DFT results

crystal	functional	shortest distance across [Å]	interface dipole [eV]
film of cubic Ag(111) on hexagonal InGaO3(0001)	r2SCAN+rVV10	2.35	0.354
film of cubic Rh(111) on tetragonal MgSb2O6(101)	r2SCAN+rVV10	2.01	-0.596
film of cubic LaCd(100) on orthorhombic BaZnOS(010)	r2SCAN+rVV10	2.95	-0.260
film of hexagonal V2GaC(0001) on tetragonal AlInP2(100) [zincblende (110)]	r2SCAN+rVV10	2.30	0.596
P6222 NbSi2(10-10) on Pnma LaLuO3(100)	r2SCAN+rVV10	1.74	1.08
film of cubic Cu(110) on cubic La2Zr2O7(110)	r2SCAN+rVV10	1.91	1.59
film of trigonal PtSe2(0001) on tetragonal CaZnF4(112)	r2SCAN+rVV10	2.84	-1.04
film of cubic AuZn(110) on cubic GaSb(110)	r2SCAN+rVV10	2.56	0.597